{"compound": "LiAg2", "space_group": "Fd-3m", "method": "revPBE", "calculated bandgap [eV]": 0.00}
{"compound": "ordered Ge0.25Si0.75", "space_group": "Cm, monoclinic", "method": "PBE0", "calculated bandgap [eV]": 1.60}